thallium cerium indium iodide (TlCeIn2I6) (space group R3) by r2SCAN+U → Ce–I nearest-neighbor distance 3.14 Å, In–I nearest-neighbor distance 3.45 Å, Tl–I nearest-neighbor distance 3.46 Å
Zr6C4P (space group Cmcm) by r2SCAN → Zr–C nearest-neighbor distance 2.24 Å, Zr–P nearest-neighbor distance 2.60 Å
SrAu5Sn2 (space group Immm) by r2SCAN → Au–Sn nearest-neighbor distance 2.67 Å, Sr–Au nearest-neighbor distance 3.45 Å
lanthanum aluminum silicide (La3Al4Si4) (space group Immm) by r2SCAN → Si–Si nearest-neighbor distance 2.40 Å, Al–Si nearest-neighbor distance 2.44 Å, La–Si nearest-neighbor distance 3.26 Å, La–Al nearest-neighbor distance 3.27 Å
silver palladium platinum fluoride (AgPdPtF6) (space group P4_2nm) by r2SCAN → Pt–F nearest-neighbor distance 1.97 Å, Pd–F nearest-neighbor distance 2.23 Å, Ag–F nearest-neighbor distance 2.32 Å
C8H18N4O4 (space group P2_1/c) by r2SCAN+rVV10 → C–H nearest-neighbor distance 1.09 Å, O–N nearest-neighbor distance 1.23 Å, N–N nearest-neighbor distance 1.31 Å, C–N nearest-neighbor distance 1.48 Å
Y-Fe-Al compound Y6FeAl2 (space group P-62m) by r2SCAN → Y–Fe nearest-neighbor distance 2.84 Å, Y–Al nearest-neighbor distance 3.23 Å
manganese cobalt platinum nitride (Mn2CoPtN) (space group P4/mmm) by r2SCAN → Co–N nearest-neighbor distance 1.85 Å, Mn–N nearest-neighbor distance 2.01 Å, Mn–Pt nearest-neighbor distance 2.73 Å
potassium sodium cobalt oxide (K2Na4Co2O5) (space group P4_2/mnm) by r2SCAN+U → Co–O nearest-neighbor distance 1.81 Å, Na–O nearest-neighbor distance 2.26 Å, K–O nearest-neighbor distance 2.71 Å
Sc-Pd-Ag compound ScPd4Ag (space group C2/m) by r2SCAN → Sc–Pd nearest-neighbor distance 2.78 Å, Pd–Ag nearest-neighbor distance 2.80 Å
uranium plutonium oxide (U2Pu3O10) (space group C2/m) by r2SCAN+U → Pu–O nearest-neighbor distance 2.33 Å, U–O nearest-neighbor distance 2.34 Å
CaMg3Cu8 (space group R3m) by r2SCAN → Cu–Cu nearest-neighbor distance 2.47 Å, Mg–Cu nearest-neighbor distance 2.82 Å, Ca–Cu nearest-neighbor distance 2.93 Å